Calculated properties

crystal & symmetry & case & method & result \\
\hline
spinel CdAl2O4 & Fd-3m & +1.5% shear strain between [110] and [001] & MACE-MPA-0 (machine-learned potential) & energy relative to the unstrained cell 0.809 meV/atom; shear stress 1.598 GPa \\
orthorhombic TiSi2C3 & Pmm2 & - & PET-MAD-S 1.6 (machine-learned potential) & bulk modulus 199 GPa \\
orthorhombic V3CN2 & Amm2 & - & r2SCAN & volume 9 Å³/atom \\
tetragonal NbMoPd & P4/nmm & under biaxial strain of +2% in the (001) plane & r2SCAN & lowest optical phonon at the zone centre (negative if imaginary) 96.80 cm⁻¹ \\